TaWRu3Co3 (P4mm), +1.5% biaxial strain in the (001) plane, other dimensions held by PET-MAD-S 1.6 (machine-learned potential) -> energy relative to the unstrained cell 10.28 meV/atom, mean in-plane stress, positive in tension 8.149 GPa
zinc-blende CdTe, -1% uniaxial deformation along [001] by r2SCAN -> energy relative to the unstrained cell 0.318 meV/atom, uniaxial stress, positive in tension -0.228 GPa
ordered Ba0.5Sr0.5TiO3 (P4/mmm, No. 123), [110], [001] shear strain component = +2.25% by MACE-MPA-0 (machine-learned potential) -> energy relative to the unstrained cell 2.283 meV/atom, shear stress 2.565 GPa
Al3C3La (P63/mmc, No. 194), (0001) in-plane biaxial strain of -2.4% by SevenNet-0 (machine-learned potential) -> energy relative to the unstrained cell 14.49 meV/atom, mean in-plane stress, positive in tension -7.537 GPa
ordered V3Ge0.5Si0.5 (Pm-3, No. 200), -1% uniaxial deformation along [001] by PET-OMat-S (machine-learned potential) -> energy relative to the unstrained cell 0.621 meV/atom, uniaxial stress, positive in tension -1.325 GPa
Bi2CaPd4Zr (R-3m, No. 166), (0001) in-plane biaxial strain of +1.5% by PET-MAD-S 1.6 (machine-learned potential) -> energy relative to the unstrained cell 4.538 meV/atom, mean in-plane stress, positive in tension 2.333 GPa
N2NbSY (P-6m2, No. 187), +0.5% uniaxial deformation along [0001] by PBE -> energy relative to the unstrained cell 0.170 meV/atom, uniaxial stress, positive in tension 0.843 GPa
PtSe4Sn, 2D sheet, in-plane εxx = εyy = +2% by optB88-vdW -> energy relative to the unstrained cell 8.379 meV/atom, mean in-plane stress, positive in tension 1.532 N/m